First-principles data

r2SCAN gives triclinic V₁₁S₁₆ (space group P1̄, triclinic) a G of 57 GPa and an elastic modulus of 137 GPa. r2SCAN+U gives La4Mo3O12 (space group P-1) a maximum local moment m_max of 1.06 Bohr magnetons, a magnetic polarization J of 0.00 T and an energy of the lowest non-ferromagnetic order relative to the ferromagnetic state of -28 meV per magnetic atom. r2SCAN predicts that monoclinic W₄V₂O₁₇ (space group C2/m, monoclinic) has a formation energy of -2.22 eV/atom. r2SCAN+rVV10 predicts that orthorhombic ordered Ga₀.₂Al₀.₈As (space group Cmc2₁, orthorhombic) has a calculated density of 4.04 g/cc, an E_compound − E_competing phases of 9 meV/atom and an atomization energy per atom of 3.90 eV/atom.